Computed values

crystal	symmetry	case	method	remark	ΔEf [eV per atom]
FeCoSi2	P21	-	DFT-LDA	doubtful: it includes the strain energy of another functional's geometry	-0.72
Cd2AsI	P3m1	sheet, 1 layer	r²SCAN+D3(BJ)	doubtful: it includes the strain energy of another functional's geometry	-0.31
HfTiSi4	Amm2	-	DFT (PBEsol)	-	-0.66
In2GaTe2S2	Pm	-	DFT (PBE)	-	-0.33
Cu2Hf3Zr	Cm	-	DFT (PBEsol)	-	-0.08
CdHgTe2	P3m1	-	PET-MAD-S 1.6 (machine-learned potential)	-	-0.39
In3Ga3AsP5	Cm	-	DFT (PBE)	doubtful: it includes the strain energy of another functional's geometry	-0.28
LaLuZr2O7	Imma	-	PW91	doubtful: it includes the strain energy of another functional's geometry	-3.56
TiAlO3	R3c	-	DFT (PBE)	doubtful: it includes the strain energy of another functional's geometry	-2.82
Mn3Ni6InGa2	P-3m1	-	PET-OMat-S (machine-learned potential)	-	-0.23
HfGe3Si4O16	P1	-	MACE-MPA-0 (machine-learned potential)	-	-2.58
BiSbTe3	R-3m	-	PBE+D3(BJ)	-	-0.18
WMoTe4	Pmma	sheet, 1 layer	DFT (r2SCAN)	doubtful: it includes the strain energy of another functional's geometry	-0.20
TiCoNiSi6	P3m1	-	DFT (r2SCAN)	-	-0.37
GeHf3O8	P-4m2	-	revTPSS	doubtful: it includes the strain energy of another functional's geometry	-2.78
CsSn2Cl5	I4/mcm	-	DFT (PBE)	-	-1.34